Computed values

Compound & Space group & Theory & Result \\
\hline
K2LaPaTe4 & P2/m, No. 10 & r2SCAN+rVV10 & average Bader charge of K 0.79 e; average Bader charge of La 1.71 e; average Bader charge of Pa 1.80 e; average Bader charge of Te -1.27 e \\
CaMgAgZn2 & Imm2 & r²SCAN & average Bader charge of Ca 1.40 e; average Bader charge of Mg 1.44 e; average Bader charge of Ag -1.32 e; average Bader charge of Zn -0.76 e \\
VRh2Pt6 & C2/m & r²SCAN & average Bader charge of V 1.41 e; average Bader charge of Rh 0.05 e; average Bader charge of Pt -0.25 e \\
Zr2TiNi3PdAs4 & Pm, No. 6 & r²SCAN & average Bader charge of Zr 1.65 e; average Bader charge of Ti 1.41 e; average Bader charge of Ni -0.15 e; average Bader charge of Pd -0.61 e; average Bader charge of As -0.91 e \\
TlCu2SnF8 & P-1 & r2SCAN+U & average Bader charge of Tl 0.89 e; average Bader charge of Cu 1.13 e; average Bader charge of Sn 2.83 e; average Bader charge of F -0.75 e \\
Rb3CeBi2Te6 & C2/m & r2SCAN+rVV10 & average Bader charge of Rb 0.77 e; average Bader charge of Ce 1.72 e; average Bader charge of Bi 0.91 e; average Bader charge of Te -0.98 e \\
Sr2Ag & C2/m, No. 12 & r²SCAN & average Bader charge of Sr 0.86 e; average Bader charge of Ag -1.73 e \\
La5Sn2OSe & P4/mmm, No. 123 & r2SCAN+rVV10 & average Bader charge of La 1.37 e; average Bader charge of Sn -1.93 e; average Bader charge of O -1.42 e; average Bader charge of Se -1.54 e \\